Simulation summary

compound & space group & case & method & result \\
\hline
Zn₂Bi & P6₃/mmc & - & PET-OMAD-S (machine-learned potential) & volume 21 Å³/atom \\
VMo2Si6 & Fmmm & +1.5% biaxial strain in the (100) plane & MACE-MPA-0 (machine-learned potential) & volume 14 Å³/atom \\
ordered Ga₀.₄Al₀.₆P₀.₄As₀.₆ & Imm2 & - & HSE06@PBE & calculated band gap 2.0 eV \\
Zn₆S₄SeTe & P3m1 & - & Stillinger-Weber (force field) & volume 22 Å³/atom \\